Q: What does DFT-r2SCAN give for V5B2P in I4/mcm?
A: The Bader volume averaged over V sites is 9.7 Å3, the Bader volume averaged over B sites is 10.2 Å3 and the Bader volume averaged over P sites is 16.9 Å3.

Q: What does DFT-r2SCAN give for ZnGe2F6 in C2/c, #15?
A: The formation energy per atom is -2.25 eV atom⁻¹.

Q: What does DFT-r2SCAN give for Ru3Rh intermetallic in P-6m2, #187?
A: The worst-axis resistivity scaling figure of merit ρ_0 × λ is 7.76 ×10⁻¹⁶ Ω m².

Task: estimate the DFT-r2SCAN result for AgBi2NbO6 (silver bismuth niobium oxide) in P21/c, #14.
Answer: minimum niobium–oxygen bond distance d_min 1.95 angstrom, minimum bismuth–oxygen bond distance d_min 2.08 angstrom and minimum silver–oxygen bond distance d_min 2.20 angstrom